First-principles data

crystal	symmetry	theory	result
SbAsO$_4$	P2$_1$/m	r2SCAN+rVV10	elastic stiffness C11 56.5 GPa; elastic stiffness C12 20.3 GPa; elastic stiffness C13 14.2 GPa; elastic stiffness C22 190 GPa; elastic stiffness C23 9.6 GPa; elastic stiffness C33 56.7 GPa
In$_3$ZnCa$_2$	Cm	DFT-r2SCAN	elastic stiffness C11 77.1 GPa; elastic stiffness C12 27.4 GPa; elastic stiffness C13 27.8 GPa; elastic stiffness C22 94.0 GPa; elastic stiffness C23 34.0 GPa; elastic stiffness C33 74.5 GPa
GaY$_3$Se$_6$	Cmc2$_1$	r2SCAN+rVV10	elastic stiffness C11 123 GPa; elastic stiffness C12 33.8 GPa; elastic stiffness C13 36.8 GPa; elastic stiffness C22 102 GPa; elastic stiffness C23 29.3 GPa; elastic stiffness C33 117 GPa
Ho2(C2O4)(HPO3)2·4H2O	P-1	DFT-r2SCAN	elastic stiffness C44 21.5 GPa; elastic stiffness C55 17.9 GPa; elastic stiffness C66 30.5 GPa; elastic stiffness C14 -0.5 GPa; elastic stiffness C15 6.2 GPa; elastic stiffness C16 -8.6 GPa
Al$_4$Ir$_2$Rh	R$\bar{3}$m	DFT-r2SCAN	elastic stiffness C11 325 GPa; elastic stiffness C12 132 GPa; elastic stiffness C13 131 GPa; elastic stiffness C33 296 GPa; elastic stiffness C44 70.7 GPa; elastic stiffness C14 0.7 GPa
CoCeGe	P4/nmm	DFT-r2SCAN	elastic stiffness C11 134 GPa; elastic stiffness C12 26.5 GPa; elastic stiffness C13 50.2 GPa; elastic stiffness C33 113 GPa; elastic stiffness C44 14.1 GPa; elastic stiffness C66 71.5 GPa
TiCu3Zn9	C2/m	DFT-r2SCAN	elastic stiffness C46 -0.5 GPa
Ga$_3$La$_3$Ge	Imm2	DFT-r2SCAN	elastic stiffness C44 36.7 GPa; elastic stiffness C55 37.4 GPa; elastic stiffness C66 50.7 GPa
Sr$_4$Ge$_5$Si$_2$	P2/m	DFT-r2SCAN	elastic stiffness C44 36.0 GPa; elastic stiffness C55 31.4 GPa; elastic stiffness C66 36.2 GPa; elastic stiffness C15 1.5 GPa; elastic stiffness C25 -3.1 GPa; elastic stiffness C35 0.3 GPa
CrIn$_2$F$_6$	P$\bar{1}$	r2SCAN+U	elastic stiffness C44 23.3 GPa; elastic stiffness C55 26.4 GPa; elastic stiffness C66 18.5 GPa; elastic stiffness C14 -1.6 GPa; elastic stiffness C15 -7.0 GPa; elastic stiffness C16 -9.9 GPa
Zn$_4$AuNb	P6/mmm	DFT-r2SCAN	elastic stiffness C11 224 GPa; elastic stiffness C12 89.8 GPa; elastic stiffness C13 76.4 GPa; elastic stiffness C33 219 GPa; elastic stiffness C44 29.0 GPa
Au$_2$CuNi	Cmmm	DFT-r2SCAN	elastic stiffness C11 198 GPa; elastic stiffness C12 159 GPa; elastic stiffness C13 147 GPa; elastic stiffness C22 180 GPa; elastic stiffness C23 158 GPa; elastic stiffness C33 202 GPa
AgPt$_5$Si	P4/mmm	DFT-r2SCAN	elastic stiffness C11 282 GPa; elastic stiffness C12 214 GPa; elastic stiffness C13 174 GPa; elastic stiffness C33 278 GPa; elastic stiffness C44 60.0 GPa; elastic stiffness C66 119 GPa
Al$_2$Ni$_4$La$_3$	C2/m	DFT-r2SCAN	elastic stiffness C46 2.0 GPa
Sc$_6$AsP$_5$	C2/m	DFT-r2SCAN	elastic stiffness C44 80.0 GPa; elastic stiffness C55 79.6 GPa; elastic stiffness C66 67.5 GPa; elastic stiffness C15 -17.2 GPa; elastic stiffness C25 17.5 GPa; elastic stiffness C35 0.2 GPa
Ru$_2$FeTa	Fm$\bar{3}$m	DFT-r2SCAN	elastic stiffness C11 410 GPa; elastic stiffness C12 176 GPa; elastic stiffness C44 125 GPa
strontium germanate	P$\bar{1}$	DFT-r2SCAN	elastic stiffness C24 -13.9 GPa; elastic stiffness C25 -0.2 GPa; elastic stiffness C26 -3.0 GPa; elastic stiffness C34 -1.5 GPa; elastic stiffness C35 2.2 GPa; elastic stiffness C36 0.5 GPa
Cu$_3$GeSe$_4$	I$\bar{4}$2m	DFT-r2SCAN	elastic stiffness C11 92.5 GPa; elastic stiffness C12 61.1 GPa; elastic stiffness C13 61.6 GPa; elastic stiffness C33 94.2 GPa; elastic stiffness C44 37.5 GPa; elastic stiffness C66 36.0 GPa
Pt$_3$PdNi$_2$	P4/mmm	DFT-r2SCAN	elastic stiffness C11 377 GPa; elastic stiffness C12 135 GPa; elastic stiffness C13 190 GPa; elastic stiffness C33 290 GPa; elastic stiffness C44 116 GPa; elastic stiffness C66 73.6 GPa
MnAg$_6$F$_{12}$	R$\bar{3}$	r2SCAN+U	elastic stiffness C11 77.7 GPa; elastic stiffness C12 57.1 GPa; elastic stiffness C13 53.7 GPa; elastic stiffness C33 83.2 GPa; elastic stiffness C44 7.9 GPa; elastic stiffness C14 -0.2 GPa
TiBiS$_2$	R$\bar{3}$m	DFT-r2SCAN	elastic stiffness C11 132 GPa; elastic stiffness C12 41.5 GPa; elastic stiffness C13 34.0 GPa; elastic stiffness C33 181 GPa; elastic stiffness C44 7.0 GPa; elastic stiffness C14 -0.4 GPa
Ni$_{15}$Ca$_5$B$_4$	P6$_3$/mmc	DFT-r2SCAN	elastic stiffness C11 216 GPa; elastic stiffness C12 86.4 GPa; elastic stiffness C13 81.4 GPa; elastic stiffness C33 246 GPa; elastic stiffness C44 56.2 GPa
Re$_{24}$Zr$_5$	I$\bar{4}$3m	DFT-r2SCAN	elastic stiffness C11 490 GPa; elastic stiffness C12 229 GPa; elastic stiffness C44 90.6 GPa
Pt$_3$PdHf$_2$	P4mm	DFT-r2SCAN	elastic stiffness C11 231 GPa; elastic stiffness C12 207 GPa; elastic stiffness C13 152 GPa; elastic stiffness C33 298 GPa; elastic stiffness C44 69.7 GPa; elastic stiffness C66 114 GPa